{"formula": "α-quartz silica", "case": "(F_O + Sn_Si) complex, charge 0, spin 1/2, about C1 symmetry", "xc": "r2SCAN on HSE06 geometries", "net spin magnetization summed over all F sites [electrons]": 0.00, "net spin magnetization summed over all O sites [electrons]": 0.49, "net spin magnetization summed over all Si sites [electrons]": 0.01, "net spin magnetization summed over all Sn sites [electrons]": 0.49}